First-principles data

| Compound | Symmetry | Theory | λ |
|---|---|---|---|
| ordered Hf0.5Zr0.5Tc | Fm-3m | linear response in r2SCAN | 0.39 |
| Au5Cd | R32 | linear response in PBEsol | 0.24 |
| fluorite-type CoSi2 | Fm-3m | linear response in PBEsol | 0.38 |
| ThIrSi | P63/mmc | linear response in PBEsol | 1.38 |
| cubic PdSe2 | - | linear response in PBEsol | 0.95 |
| CuTe | P-3m1 | linear response in PBEsol | 0.46 |
| NaSrAu4 | Imm2 | linear response in PBEsol | 0.26 |
| LaRu2Ga2H | P4/mmm | linear response in PBEsol | 1.34 |
| ScHf3Ti2C | R3m | linear response in PBEsol | 0.43 |
| Ba2ZnAlGe2 | P-6m2 | linear response in PBEsol | 1.32 |
| HgSb2 | P-3m1 | linear response in PBEsol | 0.71 |
| La5Mg | Cmmm | linear response in PBEsol | 1.47 |